With harmonic transition-state theory on rev-vdW-DF2, we obtain for the surface step TiH(CH3)Cl2* + H* → Ti(CH3)Cl2* + H2* on γ-TiAl(110) terminated by Al (remark: this method missed its lab check on barriers; the saddle is only one stage's, and another may be higher; DFT didn't follow the whole path) a 200 °C forward rate constant per site at unit coverages, log10(k/s⁻¹) of -2.7, a 300 °C forward rate constant per site at unit coverages, log10(k/s⁻¹) of 0.2, a 400 °C forward rate constant per site at unit coverages, log10(k/s⁻¹) of 2.2 and a lg(k_rev/s⁻¹) at 300 °C, site-normalised, unit coverages of 5.8.
With harmonic transition-state theory on optB88-vdW//rev-vdW-DF2, we obtain for dissociation of adsorbed SiClF into SiCl* and F* on Si-terminated Mo3Si(110) (remark: the same calculation in rev-vdW-DF2 missed its lab check on barriers) a log10(k_1/s⁻¹), forward step, T = 200 °C of 5.3, a log10(k_1/s⁻¹), forward step, T = 300 °C of 6.6, a log10(k_1/s⁻¹), forward step, T = 400 °C of 7.5 and a lg(k_rev/s⁻¹) at 300 °C, site-normalised, unit coverages of 7.5.
With harmonic transition-state theory on rev-vdW-DF2, we obtain for the reaction Ti(HN(CH3)2)Cp(NH)* → TiCp(NH)* + HN(CH3)2* on N/Ti-terminated TiN(100) (remark: this method missed its lab check on barriers; no saddle, as the path falls straight to the products) a log10(k_1/s⁻¹), forward step, T = 200 °C of 10.1, a log10(k_1/s⁻¹), forward step, T = 300 °C of 10.7, a log10(k_1/s⁻¹), forward step, T = 400 °C of 11.2 and a lg(k_rev/s⁻¹) at 300 °C, site-normalised, unit coverages of 8.8.
With harmonic transition-state theory on optB88-vdW//rev-vdW-DF2, we obtain for the surface reaction CHCHCHCHCC_ads → CCHCHCHCC_ads + H_ads on single-crystal Cu(111) (remark: the same calculation in rev-vdW-DF2 missed its lab check on barriers) a log10(k_1/s⁻¹), forward step, T = 200 °C of 4.9, a log10(k_1/s⁻¹), forward step, T = 300 °C of 6.3, a log10(k_1/s⁻¹), forward step, T = 400 °C of 7.3 and a lg(k_rev/s⁻¹) at 300 °C, site-normalised, unit coverages of 7.1.
Calculations on CH2OH* dissociation to CH2* + OH* on β-Mo2N(001) (Mo/N termination) with harmonic transition-state theory on RPBE//rev-vdW-DF2 (remark: the program warned about an electronic state) yield a log10(k_1/s⁻¹), forward step, T = 200 °C of 7.5, a log10(k_1/s⁻¹), forward step, T = 300 °C of 8.5 and a log10(k_1/s⁻¹), forward step, T = 400 °C of 9.2.
Calculations on CH3N(ads) → CH3(ads) + N(ads) on Ti5Si3(0001) with mixed Si/Ti termination with harmonic transition-state theory on RPBE//rev-vdW-DF2 (remark: the program warned about an electronic state) yield a log10(k_1/s⁻¹), forward step, T = 200 °C of -0.2, a log10(k_1/s⁻¹), forward step, T = 300 °C of 2.3 and a log10(k_1/s⁻¹), forward step, T = 400 °C of 4.1.
Calculations on the reaction Al(CH3)ClF* → Al(CH3)Cl* + F* on Al-terminated RuAl(100) with harmonic transition-state theory on RPBE//rev-vdW-DF2 yield a log10(k_1/s⁻¹), forward step, T = 200 °C of 3.9, a log10(k_1/s⁻¹), forward step, T = 300 °C of 5.6, a log10(k_1/s⁻¹), forward step, T = 400 °C of 6.7, a lg(k_rev/s⁻¹) at 300 °C, site-normalised, unit coverages of 9.6 and a reactive sticking coefficient at 300 °C (log10) of -0.1.
With harmonic transition-state theory on optB88-vdW//rev-vdW-DF2, we obtain for the surface reaction AlH2F_ads → AlH2_ads + F_ads on single-crystal Mo(110) (remark: the same calculation in rev-vdW-DF2 missed its lab check on barriers) a log10(k_1/s⁻¹), forward step, T = 200 °C of 2.2, a log10(k_1/s⁻¹), forward step, T = 300 °C of 4.0, a log10(k_1/s⁻¹), forward step, T = 400 °C of 5.3, a lg(k_rev/s⁻¹) at 300 °C, site-normalised, unit coverages of 10.3 and a reactive sticking coefficient at 300 °C (log10) of 0.0.